Simulation summary

crystal & symmetry & case & theory & magnetization M [μ_B/atom] \\
\hline
MnSe & Cmcm & at the lattice parameters of TiSe & r2SCAN & 2.4 \\
CrRbSe$_{2}$O$_{8}$ & P$\bar{3}$ & at the lattice parameters of RbCrS$_{2}$O$_{8}$ & mBJ & 0.2 \\
ZnPt$_{4}$Fe & P4/mmm & -3% equibiaxial strain in (001) & SCAN+rVV10 & 0.6 \\
Pb$_{3}$Ir$_{4}$FeLa$_{2}$ & P$\bar{4}$m2 & - & mBEEF & 0.3 \\